Computed values

Substitutional Al on the In site in Heusler ScCu₂In (space group Fm-3m, #225) (1 in 8) was studied in DFT (PBE) (remark: doubtful), where its substitution energy equals -0.41 eV.
The (0001) surface of ilmenite NiTiO3 (space group R-3) (18.1 Å film) was studied in DFT-LDA, where its largest spin moment on one atom equals 1.422 μB.
Cu₂InGaO₄ (space group P-3m1, #164) was studied in revPBE+D3(BJ), where its calculated band gap equals 0.25 eV.
The (1 1 0) surface of Ta₂WRu (space group P4/mmm, #123) (6.7 Å film) was studied in r2SCAN+SOC (remark: doubtful: it includes the strain energy of another functional's geometry), where its surface energy equals 3.10 J/m2.
Sn₃Si (space group P-4m2, #115) was studied in r2SCAN meta-GGA (remark: doubtful: it includes the strain energy of another functional's geometry), where its energy of mixing from Si and Sn in the Fd-3m structure equals 112.2 meV/atom.
Within DFT (PBE), a (11-20) film of CdZnO2 (about 8 Å thick (on the ordered crystal's own axes), with Sn for the outermost Cd) is found to have an ionization energy of 5.36 eV.
Neutral F in an interstitial position in paratellurite (tellurium dioxide) (24-atom cell, Te-rich) was studied in DFT (PBEsol), where its formation energy equals -0.17 eV.
Within DFT (PBE), the (001) surface of TiGeSi (space group C2/c) (8.6 Å film) is found to have a density of states within about 0.2 eV of the Fermi level of 0.855 states/eV per atom.
A sheet of PdS2 was studied in vdW-DF2, where its ionization energy equals 5.69 eV.
The (1 1 0) surface of Ti₂MnCo (space group P4/mmm, #123) (6.3 Å film) was studied in DFT (PBE), where its work function equals 4.34 eV.
W3MoS4Se4 (space group Pm) was studied in r2SCAN+D3(BJ), where its formation energy equals -0.82 eV/atom.
alpha-LiH₂N was studied in HSEsol, where its calculated widest gap near the Fermi level equals 4.760 eV and its calculated gap between filled and empty levels equals 4.760 eV.
Within DFT (PBE), a neutral native In interstitial in In₃P₂Sb (space group P2, #3) (24-atom cell, from the pure elements) is found to have a formation energy of 2.09 eV.
A sheet of InGaSSe (space group R3m) (4 layers) was studied in PBE+D3 (remark: doubtful), where its electron affinity equals 4.77 eV.
Within PBE+D3(BJ), a 2D slab of Sb₄SeTe₅ (space group P2/m, #10) (2 layers) is found to have a mean electron effective mass of 0.09 m_e.
Within RPBE, K substituting for Rb in RbNaH2 (space group P4/mmm) (1 in 8) is found to have a calculated widest gap near the Fermi level of 2.279 eV and a calculated gap between filled and empty levels of 2.279 eV.